[HSE06] near-interface oxygen interstitial in SiO2/4H-SiC(11-20), 1.7 Å into the 4H-SiC from interface 2, bonded to 3 Si at charge +2, bonded to 1 C + 1 Si at charge -2 (remark: one site in one model; a metastable level; includes a wider rearrangement of the stack; the defect moves or rebonds away from this site; not converged with the cell's size; this method missed its lab check): defect level (+2/+1) above E_V of 4H-SiC = 1.47 eV, E_CBM − ε(+2/+1) in 4H-SiC = 1.67 eV, (+2/+1) charge transition level above the a-SiO2 VBM = 3.58 eV, separation between the amorphous SiO2 conduction-band edge and the +2/+1 trap level, E_C − E_t = 3.89 eV